* MnZnF4 (manganese zinc fluoride) in C2/c: r²SCAN closest interatomic contact involving zinc 1.960 angstrom
* Zn3Sb2 (zinc antimonide) in C2/m: r²SCAN closest interatomic contact involving zinc 2.542 angstrom